DFT results

- IrPt3Ni4Si8 (space group No. 6): DFT-PBEsol lattice parameter a 7.828 angstrom, unit-cell edge length b 3.487 angstrom, c-axis lattice parameter 7.852 angstrom, crystal density 9.621 g cm⁻³, average nearest-neighbor distance ⟨dNN⟩ 2.328 angstrom, lattice parameter β (conventional cell) 95.09 deg